- LaBi₂ (Cmcm), NSP calculation: r²SCAN D_calc 9.49 g/cc, crystal binding energy relative to isolated atoms 3.68 eV/atom, DOS at E_F 0.431 per eV per atom
- RbRh₂P₂(001) slab (I4/mmm): r2SCAN+rVV10 work function Φ 1.6 eV